First-principles data

Mg2ZrSc5Ru4 in I4/mmm / rMS-RPBEl (remark: doubtful: it includes the strain energy of another functional's geometry) / mixing enthalpy with respect to P4/mmm MgSc3Ru2 and P4/mmm MgZr3Ru2: -40.14 meV/atom